First-principles data

Sn3SiGeC3 (P3m1); PBEsol (remark: doubtful: the cell and its end members may not have kept one structure); mixing energy relative to Sn3SiGe4 and Sn3SiC4 in the P3m1 structure -170.5 meV/atom